Computed values

crystal & symmetry & system & functional & remark & calculated band gap [eV] & expt. \\
\hline
BaCaFe$_4$O$_8$ & #162 & - & GGA-PBE & - & 1.7 & - \\
AgYTe2 & P-421m & - & r2SCAN+rVV10 & - & 1.1 & - \\
silver bismuth ditelluride (AgBiTe$_2$) & #154 & - & HSEsol & - & 0.6 & AgBiTe2 (rocksalt (B1), Fm-3m): band gap 0.3 eV \\
Na$_2$BeSiO$_4$ & #7 & - & DD-r2SCANH & - & 8.9 & - \\
SrTiTeO$_6$ & #149 & - & HSE & - & 4.3 & - \\
Sr2SnMoO6 & P21/c & - & r2SCAN+U & - & 1.1 & - \\
LiCaN & #62 & - & HSE & - & 2.4 & - \\
cubic perovskite CsCaF3 & Pm-3m & - & DD-RSH-CAM with spin-orbit coupling & - & 12.8 & - \\
LiSbSe$_2$ & #58 & - & HSE & - & 0.0 & - \\
Cs3Sb7 & P21 & - & HSE & - & 1.3 & - \\
Li2MnFeO4 & C2/c & - & r2SCAN+U & - & 1.7 & - \\
LiZnGe & #187 & - & GGA-PBE & - & 0.0 & - \\
LuHgF$_3$ & #221 & - & HSE & - & 3.9 & - \\
Li$_5$Nb$_3$O$_6$F$_2$ & #8 & no spin & r²SCAN & - & 2.0 & - \\
hafnium dinitride (HfN$_2$) & #194 & - & HSE & - & 2.2 & - \\
beryllium telluride (BeTe) & #186 & - & r²SCAN & - & 2.6 & BeTe (F-43m): band gap 2.8 eV \\
CaBe(CO3)2 & P-4 & - & HSE & - & 7.1 & - \\
Ba$_3$MgPa$_2$O$_9$ & #164 & - & r²SCAN & - & 3.5 & - \\
KSmPdO3 & C2/m & - & GGA-PBE & 4f levels left out & 0.6 & - \\
Zn$_3$W$_5$N$_8$ & #160 & - & r²SCAN & - & 0.0 & - \\
Cs$_2$HgF$_2$ & #129 & - & HSE & - & 1.3 & - \\
RbAg$_2$EuTe$_4$ & #99 & - & r2SCAN+rVV10 & - & 0.0 & - \\
potassium chlorate(VII) (KClO$_4$) & #216 & - & HSE & - & 7.1 & KClO4 (Pnma): band gap 6.0 eV (approximate value) \\
Cs3Er2F9 & R3m & - & HSE & 4f levels left out & 8.9 & - \\